Simulation summary

DFT (r2SCAN) predicts that Li₂NCl₂ (space group I4/mmm) has a density of 1.90 g/cm³, an energy above competing phases of 13 meV/atom and a cohesive energy of 3.75 eV/atom.